Calculated properties

RuW (space group Fd-3m, No. 227) was studied in LDA+SOC (remark: doubtful: it includes the strain energy of another functional's geometry), where its relative energy E_rel (reference: R-3m ordering) equals -8.992 meV per atom.
Within AM05, Ti2LaSbO6 (space group Cm, No. 8) (at 16 GPa) is found to have a calculated Eg of 0.0 eV.
Within PBE+D3(BJ), Al3B5N8 (space group Pm) is found to have an average electron effective mass of 1.16 m0.
Co6MoAl (space group P-6m2, No. 187) (+1.6% biaxial strain in the (11-20) plane) was studied in EAM (force field), where its volume per atom equals 12 A^3/atom.
HgCdSTe (space group P3m1) (+0.75% uniaxial strain along [11-20]) was studied in DFT-PBEsol, where its cell parameter a equals 4.359 Å, its c-axis lattice parameter equals 7.162 Å, its density ρ equals 6.621 g/cm^3, its avg. NN distance rNN equals 2.615 Å, its distance from sulfur to the closest atom in its first coordination shell equals 2.545 Å and its maximum distance from S to its first-shell neighbors equals 2.610 Å.
Within r2SCAN+rVV10, CdI2-type CoBr2 (remark: doubtful) is found to have a hole effective mass mh* harmonically averaged over directions of 0.818 m0.
NiCoFe2B2 (space group Fmm2, No. 42) was studied in DFT (LDA), where its volume per atom equals 8 A^3/atom.
Within PBEsol+D3(BJ), Sn2CSiO8 (space group C2) (+3% biaxial strain in the (100) plane) (remark: doubtful) is found to have a hole effective mass mh* harmonically averaged over directions of 6.750 m0.